Simulation summary

1. Ba2ZnBiSb (space group Cmc21), electrons: r2SCAN with spin–orbit coupling (remark: The undoped crystal's own electrons and holes change the coefficient by 10 μV/K or more up to 10¹⁹ per cm³ at 600 K and up to 10¹⁹ at 900 K, and the second set's often at heavier doping and lower temperature too. Those values hang on the gap, and on giving electrons and holes the same relaxation time. r2SCAN usually makes a gap too narrow. HSE06 gives these bands a gap of 0.25 eV) (PF/τ)_max (300 K) 3.7 ×10¹⁰ W/(m K² s), (PF/τ)_max (600 K) 11 ×10¹⁰ W/(m K² s), (PF/τ)_max (900 K) 19 ×10¹⁰ W/(m K² s)
2. hexagonal Hf3N (space group P6322, No. 182): r²SCAN resistivity ρ at 300 K 70 uOhm cm
3. MgSiAsP (space group Cc), Si 2p core level, reference: silicon, in space group 227: r²SCAN binding energy relative to the valence band maximum 99.67 eV, ΔBE 0.88 eV, initial-state component of the XPS chemical shift 0.73 eV, screening contribution to the core-level shift 0.15 eV
4. hexagonal WS2 (space group P-6m2, No. 187): r2SCAN+rVV10 E_f -0.9 eV/atom; vs experiment: WS2 (P63/mmc): formation enthalpy -62 kcal/mol (298 K)